Computed values

| Compound | Symmetry | System | Method | DOS within ~0.4 eV of EF [states/eV per atom] | Spin polarisation near the Fermi level [%] | net spin magnetization integrated over the cell [μ_B] | Maximum atom-resolved spin moment [μ_B] |
|---|---|---|---|---|---|---|---|
| Fe7Pt | #229 | neutral interstitial N, supercell of 32 atoms | r2SCAN+rVV10 | 0.510 | -37.66 | 79.86 | 2.977 |